Simulation summary

| Crystal | Symmetry | Method | Incompressibility [GPa] | experimental value |
|---|---|---|---|---|
| high-pressure clinoenstatite (MgSiO3) | C2/c | DFT (r2SCAN) | 121 | bulk modulus 106.9 GPa (high-pressure clinoenstatite, 300 K, isothermal, uncertainty 26 GPa) |
| Nd2ZnPtO6 (neodymium zinc platinum oxide) | P2_1/c | DFT (r2SCAN) | 178 | - |
| MoBr2Cl | Pmmn | r²SCAN+U+rVV10 | 14 | - |
| Nb3GaC2 (niobium gallium carbide) | P6_3/mmc | DFT (r2SCAN) | 219 | - |